Formula	Symmetry	experiment	Theory	Remark	Result
VO	R3m, no. 160	-	r2SCAN+U	-	maximum magnetic moment on an individual atom 2.18 μB; volume magnetization μ$_{0M}$ 0.00 T; ferromagnetic stabilization energy relative to the lowest competing magnetic order -307 meV per magnetic atom
MoCuRb$_{2}$Cl$_{6}$	P$\bar{6}$m2, no. 187	-	r2SCAN+rVV10	-	average volume per atom 24.5 Å^3/atom
TlPaS3	Pnma	-	r2SCAN+rVV10	-	K$_{0}$ 52 GPa
Sn$_{2}$YbEuLi$_{4}$	P4/mmm, no. 123	-	r²SCAN	-	density ρ 5.85 g/cm3; energy relative to competing phases 4 meV per atom; crystal binding energy relative to isolated atoms 2.67 eV per atom; electronic DOS g(E$_{F}$) 0.19 per eV per atom
Sr2ZnWO6	I4/m	-	r²SCAN	-	calculated band-gap energy 3.44 eV
EuKGeS$_{4}$	P2$_{1}$, no. 4	-	GGA-PBE	-	maximum magnetic moment on an individual atom 6.38 μB; volume magnetization μ$_{0M}$ 0.37 T; absolute value of the spin polarization at E$_{F}$ 98 %; ferromagnetic stabilization energy relative to the lowest competing magnetic order 2 meV per magnetic atom
MoCrO$_{4}$	I4$_{1}$md, no. 109	-	r2SCAN+U	-	maximum magnetic moment on an individual atom 2.41 μB; volume magnetization μ$_{0M}$ 0.73 T; ferromagnetic stabilization energy relative to the lowest competing magnetic order 22.5 meV per magnetic atom
Si(TeO3)2	P21/c	-	GGA-PBE	-	density ρ 4.79 g/cm3; crystal binding energy relative to isolated atoms 4.65 eV per atom
ScNa3O3	#167	-	r²SCAN	-	average volume per atom 12.2 Å^3/atom
Fe$_{2}$HfP	I4/mmm, no. 139	-	r²SCAN	-	average volume per atom 12.6 Å^3/atom
RuGe4P4	P1	-	r²SCAN	-	average volume per atom 18.1 Å^3/atom
NiCa$_{4}$O$_{5}$	R$\bar{3}$m, no. 166	-	r²SCAN	the magnetic order is undecided	magnetization M 0.20 μB per atom
Fe$_{2}$Sr$_{3}$O$_{8}$	R$\bar{3}$m, no. 166	-	r²SCAN	-	formation energy -2.18 eV per atom
BiNaCs$_{2}$I$_{6}$	Fm$\bar{3}$m, no. 225	-	r2SCAN+rVV10	-	magnetization M 0.00 μB per atom
CuPb$_{2}$F$_{6}$	P2$_{1}$, no. 4	-	r²SCAN	-	density ρ 6.86 g/cm3; energy relative to competing phases 22 meV per atom; crystal binding energy relative to isolated atoms 3.94 eV per atom
Tl$_{4}$Dy$_{5}$	Cmce, no. 64	-	GGA-PBE	-	average volume per atom 29.1 Å^3/atom
KP$_{5}$	Imm2, no. 44	-	HSE	-	calculated band-gap energy 1.96 eV
MgCu2-type Al$_{2}$Gd	-	density 5.689 g/cm³ (X-ray density)	GGA-PBE	-	density ρ 5.66 g/cm3; energy relative to competing phases -96 meV per atom; crystal binding energy relative to isolated atoms 4.05 eV per atom; electronic DOS g(E$_{F}$) 0.54 per eV per atom
Rh$_{2}$SbTe$_{2}$	C2/m, no. 12	-	r2SCAN+rVV10	-	magnetization M 0.00 μB per atom
VTi$_{2}$Sb	Ama2, no. 40	-	r²SCAN	-	average volume per atom 16.9 Å^3/atom
Na$_{2}$TeI$_{6}$	R$\bar{3}$, no. 148	-	DD-RSH-CAM with spin-orbit coupling	-	calculated band-gap energy 2.71 eV
Mg$_{2}$PbI$_{6}$	P$\bar{3}$m1, no. 164	-	r²SCAN	-	r2SCAN high-frequency relative permittivity 4.84
HgSr$_{2}$Ge	Fm$\bar{3}$m, no. 225	-	r²SCAN	-	density ρ 6.27 g/cm3; energy relative to competing phases 3 meV per atom; crystal binding energy relative to isolated atoms 2.63 eV per atom
MnCl2	Cm	-	GGA-PBE	-	maximum magnetic moment on an individual atom 4.33 μB; volume magnetization μ$_{0M}$ 0.00 T; ferromagnetic stabilization energy relative to the lowest competing magnetic order -33 meV per magnetic atom
ThCs$_{2}$F$_{6}$	C2/m, no. 12	-	GGA-PBEsol	-	formation energy -3.56 eV per atom
Au$_{2}$TmLi	Fm$\bar{3}$m, no. 225	-	GGA-PBE	-	density ρ 12.06 g/cm3; energy relative to competing phases 5 meV per atom; electronic DOS g(E$_{F}$) 0.67 per eV per atom
RhSrP	P6$_{3}$/mmc, no. 194	-	r2SCAN+rVV10	-	average volume per atom 21.2 Å^3/atom
Pt3Al	Pm-3m	-	GGA-PBE	-	magnetization M 0.00 μB per atom
TiLi$_{2}$SiO$_{5}$	P4/nmm, no. 129	-	HSE	-	average volume per atom 10.1 Å^3/atom
CaP	P$\bar{6}$2m, no. 189	-	r2SCAN+rVV10	-	magnetization M 0.00 μB per atom
HfGeTe$_{3}$	C2/m, no. 12	-	r2SCAN+rVV10	-	magnetization M 0.00 μB per atom
CoNbP	P6$_{3}$/mmc, no. 194	-	r²SCAN	-	shear elastic modulus 95 GPa; Young's modulus E 250 GPa